Crystal	Space group	Case	Method	Remark	Surface energy [J/m²]
Mg₂Sn₂AsP₃	C2	(100) facet	r²SCAN+rVV10	-	0.96
CaPd4Sn2	P42/mnm	(301) surface	r2SCAN	-	1.06
KLaS₄	P4/nbm	(110) facet	r²SCAN+rVV10	may be polar	1.01
MnIn₃Al₈Sb₁₂	P1	(001) facet	r²SCAN+rVV10	-	0.77